First-principles data

crystal & symmetry & case & functional & remark & result \\
\hline
wurtzite aluminum nitride & - & calcium-scandium pair (Ca$_\text{Al}$–Sc$_\text{Al}$), charge 0, spin 1/2, about C1 symmetry, nucleus: Ca with 4 N at 2.18 to 2.23 Å, part of the defect, 2.23 Å from the atom with the most spin & r2SCAN on HSE06 geometries & - & quadrupole coupling eQVzz/h of ⁴³Ca -3.60 MHz; net spin on the atom (in its Voronoi cell) 0.046 electrons \\
amorphous oxide with a metal composition of In:Ga:Zn = 5:1:6 & - & In atom (neighbours O at 2.09, 2.19, 2.26 and 2.30 Å; nearest metal Zn at 2.90 Å; 1.79 Å from the defect) with the most spin in its sphere at an O vacancy with one H 2.4 Å away (charge 0; as H on metal; the missing O was bonded to 2 In and 2 Zn; the metals nearest to the vacant site are In at 1.8 Å, In at 2.0 Å, In at 2.5 Å, Zn at 2.5 Å and Zn at 2.8 Å) & DFT-r2SCAN & not checked against measurements; a learned potential made the glass; it may ionize in a larger cell; this method's Ga and In couplings were 30 to 70% too small in two measured radicals; the isotropic part lacks core polarization; this form is never the stable one in HSE06 & isotropic ¹¹⁵In hyperfine coupling 2668 MHz; principal ¹¹⁵In hyperfine value (smallest in size) 2603 MHz; principal ¹¹⁵In hyperfine value (middle in size) 2610 MHz; principal ¹¹⁵In hyperfine value (largest in size) 2790 MHz \\
Ru(0001), with a quarter layer of O in hcp hollows (2×2) & - & band of the Ru-F stretch of F bonded to Ru and W (mixed with the skeletal bend at W bonded to five F and O; 2 modes per cell) at the reacting site after the step WF6 → WF5* + F*, 1.0 nm² cell & rev-vdW-DF2 & such values missed their lab check in r2SCAN+rVV10; the product may have lower forms & harmonic wavenumber (intensity-weighted mean) 314 cm-1 \\
Ru_i in amorphous CaMgSi$_2$O$_6$ & - & electron chemical potential at midgap & PBEsol on r2SCAN geometries & not checked against measurements; a learned potential made the glass & most stable charge state 2 e \\
layered hexagonal (held flat) AlN with Zn on 16.7% of the cation sites and Si on 16.7% of the cation sites & - & clamped to the wurtzite phase's (0001) plane at -2% biaxial strain, one quasi-random Al32Zn8Si8N48 cell & DFT (LDA) & not checked against measurements & energy relative to the wurtzite film 620.7 meV per formula unit \\
the gas-phase dissociation VCpF⁻ → VF⁻ + Cp & - & - & ωB97M-V//ωB97X-D3(BJ) & not checked against measurements; a ground state's spin is unsure; the ion is at best metastable; a dipole-bound anion wouldn't show in this basis & dissociation energy at 0 K 3.50 eV \\
Ta$_4$N$_3$ & No. 139 & iridium interstitial, ordered-vacancy NaCl-type structure & DFT-r2SCAN & not checked against measurements; the ideal crystal is unstable in this method & solution energy (against bulk Ir) 5.28 eV \\
amorphous oxide with a metal composition of In:Ga:Zn = 3:2:1 & - & Zn atom (bonded to 4 O; to 5 O without the defect; 2.53 Å from the defect) at an O vacancy (charge +2; the missing O was bonded to 2 In, 1 Ga and 1 Zn; nearest metals In at 2.5 Å, Zn at 2.5 Å, In at 2.6 Å, Ga at 3.1 Å and Ga at 3.1 Å) & DFT-r2SCAN & not checked against measurements; a learned potential made the glass; without the cell's charged background, about 0.2 eV higher per unit of positive charge; with the core hole its sign may differ & initial-state Zn 1s binding-energy shift (relative to its element's mean in the defect-free film) -0.14 eV; initial-state Zn 1s binding-energy shift (relative to the same atom without the defect) -0.30 eV \\